DFT results

monoclinic Sc2Sr2O5 [C2/m], neutral vacant O site (3-fold site), 36-atom cell, from the pure elements by AM05 (remark: doubtful: it includes the strain energy of another functional's geometry) → E_form 6.53 eV
triclinic Cu4Pt7 [P-1], neutral antisite Cu on the Pt sublattice (site 2 of 4), 33-atom cell, Cu-rich by DFT (r2SCAN) → E_form -0.36 eV
ZnPo [F-43m], neutral Zn interstitial, 32-atom cell, Zn-rich by r2SCAN+rVV10 (remark: doubtful) → E_form 1.69 eV
CaCoF5 [C2/c], neutral F vacancy (site 3 of 3), 28-atom cell, from the pure elements by SOGGA (remark: not the ground state; doubtful: it includes the strain energy of another functional's geometry) → E_form 2.43 eV
HFeO2 [P1], neutral O interstitial, 32-atom cell, from the pure elements by r2SCAN+rVV10 → E_form 1.69 eV
trigonal Pd4HfTe5Se5 [P3m1], neutral vacant Te site (site 3 of 5), 45-atom cell, from the pure elements by hybrid DFT (HSE06) (remark: doubtful: it includes the strain energy of another functional's geometry) → E_form 0.49 eV
monoclinic PtSr2I [P21/m], neutral vacant I site, 32-atom cell, from the pure elements by DFT (r2SCAN) → E_form 3.61 eV
triclinic Zn2Cd5STe6 [P1], neutral vacant Cd site (site 4 of 5), 28-atom cell, from the pure elements by DFT-PBEsol → E_form 2.32 eV